First-principles data

At the DFT (r2SCAN) level, intermetallic Ti2Mo3Al5 (space group Pmmm) shows a maximum magnetic moment on an individual atom of 0.55 μ_B, a spontaneous magnetization of 0.00 T, an abs(P(E_F)) of 0.00 % and an energy by which FM order is favored over the best competing order of -18 meV per magnetic atom.

According to r2SCAN+rVV10, V7Si4Se18 (space group C2/m) (remark: the magnetic order is undecided) has a maximum magnetic moment on an individual atom of 2.20 μ_B, a spontaneous magnetization of 0.16 T and an energy by which FM order is favored over the best competing order of -1 meV per magnetic atom.